When TiTe5 (Cmcm) is calculated with r²SCAN+D3, the D_calc is 5.97 g/cc, the energy relative to competing phases is 9 meV atom⁻¹ and the N(E_F) is 0.11 per eV per atom.

We ran r²SCAN+rVV10 on glaserite-type K1.5Na0.5SeO4 and found that its D_calc is 3.29 g/cc, its energy relative to competing phases is -8 meV atom⁻¹ and its atomization energy per atom is 3.88 eV per atom.

We ran r2SCAN on osbornite (NTi) and found that its D_calc is 5.42 g/cc, its atomization energy per atom is 6.67 eV per atom and its N(E_F) is 0.407 per eV per atom. In the lab, it shows a density of 5.4 g/cm³ (face-centred cubic, 298 K) and a cohesive energy of 6.62 eV per atom (NaCl type).

We ran r2SCAN on HfMoSi (P-62m) and found that its D_calc is 10.18 g/cc, its energy relative to competing phases is 81 meV atom⁻¹, its atomization energy per atom is 6.21 eV per atom and its N(E_F) is 0.79 per eV per atom.

We ran r2SCAN on As4Ga2MgSn (I-4, tetragonal) and found that its D_calc is 4.82 g/cc, its energy relative to competing phases is 20 meV atom⁻¹ and its atomization energy per atom is 3.18 eV per atom.

We ran revTPSS on V2GaC (P63/mmc) and found that its D_calc is 6.54 g/cc and its N(E_F) is 0.57 per eV per atom. As measured, V2GaC (P63/mmc) has a density of 6.39 g/cm³ (theoretical density from lattice parameters).

When As2BaRh (Cmcm, orthorhombic) is calculated with r²SCAN+rVV10, the D_calc is 7.19 g/cc, the energy relative to competing phases is 39 meV atom⁻¹, the atomization energy per atom is 4.48 eV per atom and the N(E_F) is 0.45 per eV per atom.

When BaLa2O7Sc2 (I4/mmm, tetragonal) is calculated with r2SCAN, the D_calc is 5.88 g/cc, the energy relative to competing phases is 19 meV atom⁻¹ and the atomization energy per atom is 6.82 eV per atom.

When ScTe2 (P-3m1, trigonal) is calculated with r²SCAN+rVV10, the D_calc is 5.48 g/cc, the energy relative to competing phases is 158 meV atom⁻¹, the atomization energy per atom is 4.09 eV per atom and the N(E_F) is 0.60 per eV per atom.

When BRu6U2 (Fm-3m, cubic) is calculated with r2SCAN, the D_calc is 13.69 g/cc, the energy relative to competing phases is -61 meV atom⁻¹, the atomization energy per atom is 6.56 eV per atom and the N(E_F) is 0.58 per eV per atom.

We ran r2SCAN on Sc4TaN5 (R-3m) and found that its D_calc is 6.43 g/cc, its energy relative to competing phases is 57 meV atom⁻¹, its atomization energy per atom is 6.81 eV per atom and its N(E_F) is 0.17 per eV per atom.

We ran r2SCAN on ordered Cd0.2Zn0.8S (P3m1, trigonal) and found that its D_calc is 4.29 g/cc, its energy relative to competing phases is 23 meV atom⁻¹ and its atomization energy per atom is 3.08 eV per atom.

When InLiSe4Si (I-4, tetragonal) is calculated with r²SCAN+rVV10, the D_calc is 4.42 g/cc, the energy relative to competing phases is 8 meV atom⁻¹ and the atomization energy per atom is 3.64 eV per atom.

We ran r2SCAN on B6Nb4Ta (Amm2, orthorhombic) and found that its D_calc is 8.65 g/cc, its energy relative to competing phases is 1 meV atom⁻¹, its atomization energy per atom is 7.29 eV per atom and its N(E_F) is 0.25 per eV per atom.

When Bi14O24W (P1, triclinic) is calculated with r2SCAN, the D_calc is 8.70 g/cc, the energy relative to competing phases is 5 meV atom⁻¹ and the atomization energy per atom is 4.18 eV per atom.

When B6Cr2Y (Immm, orthorhombic) (without spin polarization) is calculated with r2SCAN, the D_calc is 5.23 g/cc, the atomization energy per atom is 5.91 eV per atom and the N(E_F) is 0.438 per eV per atom.

We ran r2SCAN on Cu9NdSn4 (I4/mcm, tetragonal) and found that its D_calc is 8.77 g/cc, its energy relative to competing phases is -1 meV atom⁻¹ and its N(E_F) is 0.22 per eV per atom.

We ran r²SCAN+rVV10 on ordered CdTe0.5Se0.5 (P-4m2, tetragonal) and found that its D_calc is 5.70 g/cc, its energy relative to competing phases is 14 meV atom⁻¹ and its atomization energy per atom is 2.56 eV per atom.

We ran r2SCAN on NbO4Sr2 (Cmce, orthorhombic) and found that its D_calc is 5.39 g/cc, its energy relative to competing phases is 28 meV atom⁻¹, its atomization energy per atom is 6.10 eV per atom and its N(E_F) is 0.24 per eV per atom.

We ran r²SCANh on AlCu18O36Sc17 (P-3m1, trigonal) and found that its D_calc is 4.63 g/cc and its energy relative to competing phases is 9 meV atom⁻¹.

When LaIr4Ge6 (I-42m) is calculated with r2SCAN, the D_calc is 11.15 g/cc, the energy relative to competing phases is 31 meV atom⁻¹, the atomization energy per atom is 5.58 eV per atom and the N(E_F) is 0.21 per eV per atom.

When SrTa4O11 (P6322) is calculated with r2SCAN, the D_calc is 7.81 g/cc, the energy relative to competing phases is -15 meV atom⁻¹ and the atomization energy per atom is 7.28 eV per atom.

We ran r2SCAN on Ba2Cu4O8Th (Cmmm, orthorhombic) and found that its D_calc is 7.06 g/cc, its energy relative to competing phases is 26 meV atom⁻¹, its atomization energy per atom is 5.23 eV per atom and its N(E_F) is 0.15 per eV per atom.

When Cu3Dy4Sb8 (I-42m, tetragonal) is calculated with r2SCAN, the D_calc is 8.43 g/cc, the energy relative to competing phases is 3 meV atom⁻¹ and the N(E_F) is 0.27 per eV per atom.

We ran r²SCAN+rVV10 on BiSeTe (C2/m, monoclinic) and found that its D_calc is 7.00 g/cc, its energy relative to competing phases is 52 meV atom⁻¹ and its atomization energy per atom is 2.86 eV per atom.

We ran r²SCAN+U on Ca2CrO6W (P-1, triclinic) and found that its D_calc is 5.98 g/cc and its energy relative to competing phases is 43 meV atom⁻¹.

When Sn3Ti5 (P63/mcm, hexagonal) is calculated with r2SCAN, the D_calc is 6.51 g/cc, the energy relative to competing phases is -1 meV atom⁻¹, the atomization energy per atom is 4.54 eV per atom and the N(E_F) is 0.68 per eV per atom.

When Bi2InTe4 (R-3m) is calculated with r²SCAN+rVV10, the D_calc is 7.43 g/cc, the energy relative to competing phases is 35 meV atom⁻¹, the atomization energy per atom is 2.82 eV per atom and the N(E_F) is 0.51 per eV per atom.

When antiperovskite InLa3N is calculated with r²SCAN+rVV10, the D_calc is 6.76 g/cc, the energy relative to competing phases is -75 meV atom⁻¹, the atomization energy per atom is 5.09 eV per atom and the N(E_F) is 0.44 per eV per atom. In the lab, it shows a density of 6.821 g/cm³ (cubic, calculated from X-ray lattice parameter).

When BaBi2Zn (I4/mmm, tetragonal) is calculated with r²SCAN+rVV10, the D_calc is 8.10 g/cc, the energy relative to competing phases is 1 meV atom⁻¹, the atomization energy per atom is 2.86 eV per atom and the N(E_F) is 0.14 per eV per atom. In the lab, BaBi2Zn (I4/mmm) shows a density of 7.98 g/cm³ (SrZnBi2 type, single crystal, X-ray density, X-ray diffraction).

We ran r2SCAN on dolomite-type B2BaO6Ti and found that its D_calc is 4.18 g/cc, its energy relative to competing phases is -8 meV atom⁻¹ and its atomization energy per atom is 6.67 eV per atom.

We ran r²SCAN+U on Sr16RuV7O32 (C2/m) and found that its D_calc is 5.29 g/cc and its energy relative to competing phases is 41 meV atom⁻¹.